ωB97M-V/SMD//B3LYP-D4 predicts that the aqueous cleavage of the Si-H bond of SiH(CH3)2-H (a cluster model of hydrogen-rich SiC or SiCO) by F⁻ (3 further explicit waters, etchant at 1 mol/L, associative path) (remark: this method missed its lab check) has an electronic energy of the reactant complex relative to the isolated reactants of -19.8 kJ/mol, a TS1 electronic energy relative to the free reactants (Si-F bond forms) of 23.8 kJ/mol, a second-step (Si–H bond scission) transition-state electronic energy relative to the reactants at infinite separation of 51.9 kJ/mol, a ΔE_elec of INT2 (bond broken, new group on the center) vs. separated reactants of 44.3 kJ/mol, a ΔE(TS3, H transfer) relative to isolated reactants of 58.4 kJ/mol and an electronic energy change from the isolated reactants to the product complex of -45.6 kJ/mol.

ωB97M-V/SMD//B3LYP-D4 predicts that the Sn-O hydrolysis step in acidic wet etching of SnO2 (modeled by the Sn(OH)3-OSn(OH)3 cluster) with aqueous H3O⁺ (hydrolysis in 1 M etchant with 6 extra explicit solvent waters) (remark: this method missed its lab check; includes the metal's uptake of water; the metal may hold too few waters; forms with a further bridge, which can be much lower, were left out) has an electronic energy of the reactant complex relative to the isolated reactants of -219.8 kJ/mol, an electronic energy of the transition state relative to the separated reactants (Sn-O breaks and 2 H transfers) of -152.6 kJ/mol and an electronic energy change from the isolated reactants to the product complex of -179.7 kJ/mol.

ωB97M-V/SMD//B3LYP-D4 gives the aqueous cleavage of the Si-O bond of Si-OH at a bridgehead of the cage Si(OSiH2O)3SiH (a cluster model of SiO2) by acid hydrolysis with H3O⁺ (3 added explicit waters, c(etchant) = 1 mol/L, along the associative path) (remark: this method missed its lab check; probably too high, as the hydronium must stay beside the bond) an electronic energy of the reactant complex relative to the isolated reactants of -37.0 kJ/mol, a ΔE_elec of TS1 (Si–O formation, H transfer) vs. separated reactants of 11.5 kJ/mol, an electronic energy ΔE of the addition intermediate referenced to the free reactants of 9.6 kJ/mol, an electronic energy of TS2 (Si-O bond cleavage and H transfer) relative to the separated reactants of 11.8 kJ/mol and an electronic energy change from the isolated reactants to the product complex of -34.3 kJ/mol.

ωB97M-V/SMD//B3LYP-D4 gives the breaking of the Si–F bond in Si(OH)3-F by aqueous OH⁻ (4 added explicit waters, c(etchant) = 1 mol/L, along the associative path) (remark: this method missed its lab check) an electronic energy of the reactant complex relative to the isolated reactants of -99.4 kJ/mol, an E_elec rel. to isolated reactants (TS1, Si-O formation, 2 × H transfer) of -48.1 kJ/mol, an electronic energy ΔE of the addition intermediate referenced to the free reactants of -106.1 kJ/mol, a second-step (Si–F bond scission) transition-state electronic energy relative to the reactants at infinite separation of -85.9 kJ/mol and an electronic energy change from the isolated reactants to the product complex of -113.1 kJ/mol.

ωB97M-V/SMD//B3LYP-D4 predicts that the aqueous cleavage of the Si-Si bond of Si(OH)3-Si(SiH3)2GeH3 (a cluster model of SiGe) by HF2⁻ (3 further explicit waters, etchant at 1 mol/L, associative path) (remark: this method missed its lab check) has an electronic energy of the reactant complex relative to the isolated reactants of -59.3 kJ/mol, a ΔE_elec of TS1 (Si–F formation, H transfer) vs. separated reactants of -32.2 kJ/mol, an electronic energy change from the separated reactants to the first intermediate (adduct) of -47.7 kJ/mol, a second-transition-state electronic energy ΔE measured from the isolated reactants (Si–Si bond scission) of -39.3 kJ/mol, a ΔE_elec of INT2 (bond broken, new group on the center) vs. separated reactants of -65.1 kJ/mol and a ΔE(TS3, H transfer) relative to isolated reactants of -49.2 kJ/mol.

ωB97M-V/SMD//B3LYP-D4 predicts that the rupture of the Si–H bond in SiF3-H by hydrolysis in aqueous medium with NH3 as promoter (3 added explicit waters, c(etchant) = 1 mol/L, along the associative path) (remark: this method missed its lab check) has an electronic energy of the reactant complex relative to the isolated reactants of -19.4 kJ/mol, an electronic energy change from the separated reactants to the first intermediate (adduct) of -112.2 kJ/mol, an E_elec of the Si–O bond-forming transition state TS2 relative to the sum of the isolated reactant energies of -74.3 kJ/mol, an electronic energy ΔE of intermediate 2 (adduct) referenced to the free reactants of -83.8 kJ/mol, an electronic energy of the third transition state relative to the separated reactants (Si-H breaks and 3 H transfers) of -13.4 kJ/mol and an electronic energy change from the isolated reactants to the product complex of -171.8 kJ/mol.

ωB97M-V/SMD//B3LYP-D4 predicts that the oxidation of the Si-Si bond in the SiH3-SiH3 cluster (a model for silicon) by the HO2⁻ anion in aqueous medium (stepwise oxidative pathway, 1 M etchant, 6 added explicit waters) (remark: this method missed its lab check) has an electronic energy of the reactant complex relative to the isolated reactants of -20.0 kJ/mol, a TS1 electronic energy relative to the free reactants (Si-O bond forms) of -22.8 kJ/mol, a ΔE_INT with the bond unbroken vs. separated reactants of -33.1 kJ/mol, an electronic energy of the second transition state relative to the separated reactants (Si-O forms, Si-Si breaks and O-O breaks) of 12.6 kJ/mol and an electronic energy change from the isolated reactants to the product complex of -555.2 kJ/mol.

ωB97M-V/SMD//B3LYP-D4 gives the aqueous MoO2(OH)-OMoO2OH + HF reaction (Mo–O cleavage, MoO3 cluster model) (without additional explicit water molecules, etchant 1 mol L⁻¹, route in which the metal binds the incoming group first) (remark: this method missed its lab check; includes the metal's uptake of water; the metal may hold too few waters; forms with a further bridge, which can be much lower, were left out) an electronic energy of the reactant complex relative to the isolated reactants of -27.1 kJ/mol, a ΔE_elec of TS1 (Mo–F formation, H transfer) vs. separated reactants of 7.4 kJ/mol, a reaction intermediate electronic energy (bond not yet cleaved, incoming non-water group coordinated to the metal, zero at infinitely separated reactants) of -64.3 kJ/mol, a second-step (Mo–O bond scission) transition-state electronic energy relative to the reactants at infinite separation of -25.6 kJ/mol and an electronic energy change from the isolated reactants to the product complex of -33.3 kJ/mol.